When a vacancy of O in theta-Al2O3 (C2/m) (charge -1, spin 1/2, on the O site with 3 Al at a mean 1.79 Å, about Cs symmetry) is calculated with DD-PBE0 on HSE06 geometries, the spin population summed over all Al atoms is 0.69 electrons and the spin population summed over all O atoms is 0.31 electrons.